[r²SCAN+U] FeTiO3 (space group P-1): density = 4.74 g/cm3, formation energy ΔEcp relative to the most competing phases = -15 meV atom⁻¹ [lab value: FeTiO3 (ilmenite, R-3): density = 4.788 g/cm³]
[r²SCAN+rVV10] Ti5Fe2Ru8Sn2Si3 (space group Cm): density = 9.03 g/cm3, E_coh per atom = 6.18 eV/atom